cubic CoSe2 [Pa-3], element: H by the filling of voids (a learned potential's choice of filling) → number of H atoms inserted per formula unit 1